[r2SCAN meta-GGA] Ta4CuSi (space group I422, #97): reflectance (450 nm) = 52 %, reflectance (550 nm) = 50 %, reflectance (633 nm) = 50 %, reflectance (650 nm) = 51 %
[r2SCAN meta-GGA] Sc2Ag3Sn3 (space group Pmmm, #47): reflectance (450 nm) = 57 %, reflectance (550 nm) = 60 %, reflectance (633 nm) = 62 %, reflectance (650 nm) = 62 %
[r2SCAN meta-GGA] YbCu4Ga8 (space group I4/mmm, #139): reflectance (450 nm) = 71 %, reflectance (550 nm) = 72 %, reflectance (633 nm) = 73 %, reflectance (650 nm) = 73 %
[r2SCAN meta-GGA] Tb2MnGa6 (space group Fm-3m): reflectance (450 nm) = 54 %, reflectance (550 nm) = 53 %, reflectance (633 nm) = 55 %, reflectance (650 nm) = 54 %
[r2SCAN meta-GGA] Ca2Ga3Sn (space group Cm, #8): reflectance (450 nm) = 60 %, reflectance (550 nm) = 57 %, reflectance (633 nm) = 51 %, reflectance (650 nm) = 52 %
[r2SCAN+rVV10] Y3SiTe2 (space group Immm, #71): reflectance (450 nm) = 32 %, reflectance (550 nm) = 35 %, reflectance (633 nm) = 34 %, reflectance (650 nm) = 34 %
[r2SCAN meta-GGA] Ti2PdN (space group P63/mmc, #194): reflectance (450 nm) = 51 %, reflectance (550 nm) = 48 %, reflectance (633 nm) = 60 %, reflectance (650 nm) = 61 %
[r2SCAN meta-GGA] Zr4AgAuN2 (space group Amm2, #38): reflectance (450 nm) = 45 %, reflectance (550 nm) = 55 %, reflectance (633 nm) = 57 %, reflectance (650 nm) = 58 %
[r2SCAN meta-GGA] HfZrZn2 (space group P4/mmm): reflectance (450 nm) = 56 %, reflectance (550 nm) = 57 %, reflectance (633 nm) = 55 %, reflectance (650 nm) = 54 %
[r2SCAN meta-GGA] Ca3Ga4Si2 (space group C2/m, #12): reflectance (450 nm) = 51 %, reflectance (550 nm) = 47 %, reflectance (633 nm) = 47 %, reflectance (650 nm) = 47 %
[r2SCAN+rVV10] Rb4CePa3S12 (space group Im-3m, #229): reflectance (450 nm) = 22 %, reflectance (550 nm) = 26 %, reflectance (633 nm) = 25 %, reflectance (650 nm) = 24 %
[r2SCAN meta-GGA] Y2RhPt5 (space group Pbam, #55): reflectance (450 nm) = 64 %, reflectance (550 nm) = 54 %, reflectance (633 nm) = 44 %, reflectance (650 nm) = 44 %
[r2SCAN meta-GGA] Mg3In2Bi (space group P4/mmm): reflectance (450 nm) = 80 %, reflectance (550 nm) = 77 %, reflectance (633 nm) = 73 %, reflectance (650 nm) = 74 %
[r2SCAN meta-GGA] YScCu4 (space group Immm, #71): reflectance (450 nm) = 44 %, reflectance (550 nm) = 61 %, reflectance (633 nm) = 77 %, reflectance (650 nm) = 78 %
[r2SCAN meta-GGA] YMgZn (space group Pnma, #62): reflectance (450 nm) = 53 %, reflectance (550 nm) = 50 %, reflectance (633 nm) = 48 %, reflectance (650 nm) = 49 %
[r2SCAN meta-GGA] Ba2Au3Ga6 (space group P-62m, #189): reflectance (450 nm) = 51 %, reflectance (550 nm) = 55 %, reflectance (633 nm) = 59 %, reflectance (650 nm) = 59 %